| formula | system | method | remark | atomic s spin population ρs in the PAW sphere [electrons] | p-orbital spin population in the atom's PAW sphere [electrons] | d spin density integrated over the atom's PAW sphere [electrons] |
|---|---|---|---|---|---|---|
| amorphous InGaZnO4 quenched at 3 K/ps | In atom (neighbours O at 2.03, 2.10, 2.13, 2.15 and 2.22 Å; nearest metal Ga at 3.09 Å; 2.47 Å from the defect) at an O vacancy (charge +1; the missing O was bonded to 1 In and 2 Ga; nearest metals Ga at 1.8 Å, Ga at 2.0 Å, In at 2.5 Å, In at 3.2 Å and Ga at 3.7 Å) | LAK on r2SCAN geometries | a learned potential made the glass; this form is never the stable one in HSE06 | -0.002 | 0.000 | 0.003 |